Calculated properties

| compound | case | theory | remark | result |
|---|---|---|---|---|
| o-Hf₀.₅Zr₀.₅O₂ (Pca2₁, polar) | clamped to the polar phase's (001) plane at +1% biaxial strain, in its own lowest orientation, one quasi-random Hf16Zr16O64 cell | HSE06 on r2SCAN+rVV10 geometries | not checked against measurements | highest occupied state relative to that of the polar Pca2_1 film (anion alignment) -0.01 eV; conduction band minimum relative to that of the polar Pca21 film (aligned at the anions) -0.03 eV |
| rutile TiO2 with 1 Al for Ti and 1 F for O in 8 formula units | lowest arrangement found, (001) film at -2% biaxial strain, space group Cm, the ideal rutile cell's axes a ≤ b | r2SCAN+rVV10 | not checked against measurements | cell length a 4.480 angstrom; unit-cell dimension b 4.480 angstrom; cell length c 2.984 angstrom; V/f.u. 29.94 Å^3; maximum deviation of the cell angles from 90° 0.9 deg |